LiAgGa2Se4 (I-42m) by r²SCAN (remark: doubtful) -> hole conductivity effective mass (directional harmonic mean) 0.445 m0